DFT results

The Zr-H pair (Zr_Y–H_i) in bixbyite Y2O3 (charge -1, spin 1/2, on the Y site with 6 O at a mean 2.28 Å, about C1 symmetry, nucleus: Y with 6 O at 2.25 to 2.35 Å, 3.78 Å from the atom with the most spin) was studied in r²SCAN on HSE06 geometries (remark: hardly checked against measurements for such a metal; the isotropic part lacks core polarization), where its isotropic hyperfine constant a of yttrium-89 equals -1.96 MHz and its Y-89 axial HFCC b (A∥ = a_iso + 2b) equals -1.54 MHz.